First-principles data

Q: What does DFT (r2SCAN) give for ZrRhAs (P-62m, No. 189)?
A: The elastic constant C33 is 267.8 GPa, the elastic constant C44 is 91.19 GPa, the Poisson's ratio (Hill) is 0.347, the longitudinal sound speed in the polycrystalline material is 5.429 km s⁻¹, the transverse acoustic velocity v_T in polycrystalline form is 2.628 km s⁻¹ and the Debye characteristic temperature from elastic data is 344.8 K.